DFT results

Task: estimate the r2SCAN+D3(BJ)-ATM result for the (10-10) surface of Zn4Sc3Si2 (space group P-62m, #189) (16.7 Å thick film).
Answer: work function 3.4 eV

Q: What does PBEsol give for Ge substituting for C (next to 2 Ta and 4 Ti) in TaTi3C4 (space group Pm-3m) (1 in 16) (remark: doubtful)?
A: The substitution energy is 3.9 eV.

Task: estimate the r2SCAN result for the (001) surface of IrTaSi (space group Pnma, #62) (14.5 Å thick film).
Answer: surface energy 3.1 J/m²

Q: What does LDA give for a sheet of Sn2VSe6 (space group R-3, #148) (2 layers thick)?
A: The work function is 5.9 eV.

Q: What does PBEsol give for the (110) surface of Ti3PN (space group Cmcm, #63) (12.1 Å thick film)?
A: The density of states within about 0.2 eV of the Fermi level is 0.673 states/eV per atom.

Task: estimate the LDA result for the (100) surface of IrYSi3 (space group I4mm, #107) (4.2 Å thick film).
Answer: work function 4.6 eV

Task: estimate the HSE06 result for the (10-10) surface of Sc2Fe3Si (space group P63/mmc) (4.2 Å film) (remark: doubtful: the result may have an error that comes from the set-up or the analysis).
Answer: largest spin moment on one atom 2.703 μB

Task: estimate the r2SCAN+SOC result for AgLa2Si (space group P21/m, #11).
Answer: density of states within about 0.4 eV of the Fermi level 0.908 states/eV per atom

Task: estimate the vdW-DF-cx result for Ti_i^{×} in Pt4TiS4Se6 (space group P3m1, #156) (pure-element reservoirs, 45-atom supercell) (remark: doubtful: it includes the strain energy of another functional's geometry).
Answer: formation energy -1.8 eV

Q: What does HSE12 give for a (101) film of CoAu5 (about 11 Å thick ({331} on the underlying cubic axes))?
A: The calculated band gap is 0.0 eV.

Q: What does r2SCAN give for the (100) surface of FeLaSi2 (space group Cmcm, #63) (4.1 Å thick film)?
A: The density of states within about 0.2 eV of the Fermi level is 0.823 states/eV per atom.

Q: What does r2SCAN give for Cr2WNb (space group P4/mmm, #123)?
A: The density of states within about 0.4 eV of the Fermi level is 0.617 states/eV per atom.

Task: estimate the BLYP result for I_S (6-fold site) in HfBaS3 (space group Cmmm, #65) (substituted fraction x = 1/18) (remark: doubtful: it includes the strain energy of another functional's geometry).
Answer: substitution energy 1.4 eV

Q: What does HSE06 give for the (100) surface of Bi2AuSr (space group P4/nmm, #129) (4.7 Å thick film)?
A: The calculated band gap is 0.0 eV.

Q: What does r2SCAN give for Sb_Te in MnPd2Te4 (space group I41/amd, #141) (substituted fraction x = 1/16)?
A: The density of states within about 0.4 eV of the Fermi level is 0.616 states/eV per atom, the spin polarisation near the Fermi level is -16.72 %, the net spin moment of the cell is 14.7 μB and the largest spin moment on one atom is 4.192 μB.

Q: What does r2SCAN+SOC give for the (11-20) surface of GaSb (space group R-3m, #166) (8.7 Å thick film)?
A: The electron affinity is 4.1 eV.
As measured, GaSb (zinc blende, F-43m) has an electron affinity of 4.06 eV.